Calculated properties

## Mg3La2Pd2 (C2/m), (100) surface, 9.6 Å film
rev-vdW-DF2 results
remark: doubtful: it includes the strain energy of another functional's geometry
surface energy: 1.12 J/m2

## FrH2Na(100) surface (P4/nmm), t_film = 18.0 Å
DFT-HSE06 results
surface energy: 0.21 J/m2

## AgCu2Sr(11-20) surface (R3m), t_film = 6.4 Å
PET-MAD-S 1.6 (machine-learned potential) results
surface energy: 0.94 J/m2

## GeHgSe(110) surface (Pmn2_1), t_film = 13.3 Å
DFT-PBEsol results
surface energy: 0.25 J/m2

## NiPd3(100) surface (I4/mmm), t_film = 3.8 Å
DFT-HSE06 results
remark: doubtful: it includes the strain energy of another functional's geometry
surface energy: 1.25 J/m2

## SrPtGa (P-6m2), (11-20) surface, 6.5 Å film
PET-OMAD-S (machine-learned potential) results
surface energy: 0.91 J/m2

## Nb4PdTa5(101) surface (P4/mmm), t_film = 12.8 Å
DFT-PBEsol results
surface energy: 2.77 J/m2

## AsB3NP(010) surface (Cm), t_film = 5.9 Å
r²SCAN+D4 results
surface energy: 0.33 J/m2

## Al3Ni2Ru(101) surface (P4/mmm), t_film = 8.4 Å
BLYP results
remark: doubtful: it includes the strain energy of another functional's geometry
surface energy: 1.90 J/m2

## CrNb(110) surface (Pm-3m), t_film = 6.5 Å
r²SCAN+rVV10 results
surface energy: 2.57 J/m2

## CdCoOS(101) surface (P4/nmm), t_film = 10.2 Å
DFT (LDA) results
remark: doubtful: it includes the strain energy of another functional's geometry
surface energy: 1.20 J/m2

## AuMg2Y(110) surface (Cmcm), t_film = 12.1 Å
DFT (LDA) results
remark: doubtful: it includes the strain energy of another functional's geometry
surface energy: 1.26 J/m2